First-principles data

[r²SCAN] W on Ga's site near the interface of amorphous Al2O3 on β-Ga2O3(-201), 0.3 Å into the β-Ga2O3 from interface 1 (remark: one site in one model): (+3/+2) CTL referenced to the VBM of β-Ga2O3 = 1.94 eV, (+2/+1) CTL referenced to the VBM of β-Ga2O3 = 2.84 eV
[HSE] O vacancy near the amorphous SiO2/β-Ga2O3(-201) interface, 3.1 Å into the amorphous SiO2 from interface 2, at a site bonded to 2 Si (remark: one site in one model; one charge is only metastable; includes a wider rearrangement of the stack; its rebonding leaves an atom further out short of a bond; not converged with the cell's size; this method missed its lab check): (+2/+1) CTL referenced to the VBM of β-Ga2O3 = 4.48 eV, transition level below conduction band of β-Ga2O3 (+2/+1) = -0.28 eV, (+2/+1) charge transition level above the a-SiO2 VBM = 4.93 eV, E_C − E_t (+2/+1, a-SiO2) = 2.54 eV